DFT results

formula & symmetry & functional & enthalpy of mixing ΔH$_{mix}$ from the Cm end members Sn$_3$Ge$_8$Si$_3$ and Pb$_3$Ge$_8$Si$_3$ [meV per atom] \\
\hline
SnPb$_2$Ge$_8$Si$_3$ & Cm, #8 & PBE & 7.368 \\